First-principles data

Hf in place of one Ni atom 4.0 Å below the ferromagnetic Ni(111) surface / BEEF-vdW on rescaled rev-vdW-DF2 geometries (remark: the same calculation in rev-vdW-DF2 missed its lab check on pure metals) / formation energy of substitutional Hf on the Ni site, referenced to solid Hf and ferromagnetic solid Ni: -1.15 eV
Pt_Ni defect 0.1 Å beneath the Ni/Si-terminated (010) surface of NiSi, axes chosen so that b < a < c / rev-vdW-DF2 (remark: this method missed its lab check on pure metals) / formation energy of substitutional Pt on the Ni site, referenced to solid Pt and ferromagnetic solid Ni: -0.48 eV / solute segregation energy (zero at the corresponding site 5.0 Å deep, negative where this site is more stable): -0.31 eV
Mg in place of one Mo atom 1.2 Å below the Si-terminated hexagonal MoSi2(10-11) surface, Mg relaxes off the site / RPBE on rescaled rev-vdW-DF2 geometries (remark: the same calculation in rev-vdW-DF2 missed its lab check on pure metals) / substitution energy of Mg for Mo relative to bulk Mg and bulk Mo: 1.30 eV / solute segregation energy (zero at the corresponding site 4.6 Å deep, negative where this site is more stable): -1.34 eV
one Sb atom in Mo(100) (substitutional site, top surface layer) / r2SCAN+rVV10 on rescaled rev-vdW-DF2 geometries (remark: the same calculation in rev-vdW-DF2 missed its lab check on pure metals) / formation energy of substitutional Sb at the Mo site relative to SbH3(g) − 3/2 H2(g) and Mo(s): -3.58 eV / solute segregation energy (zero at the corresponding site 4.6 Å deep, negative where this site is more stable): -3.26 eV